Calculated properties

a single Re adatom on bare tetragonal W2N(001), of the β-Mo2N type / rev-vdW-DF2 (remark: the adatom is metastable, as it's lower once it enters or rearranges the surface; functionals disagree on its spin; the surface is metastable, as it has a lower form) / minimum adatom–W distance in the ground-state adsorption geometry 2.52 Å / z_ad − z_top(clean) at the lowest-energy site 1.38 Å / net atomic charge from Bader analysis at the most stable site -0.47 e / adatom spin moment magnitude (Hirshfeld) at the preferred adsorption site 0.00 μB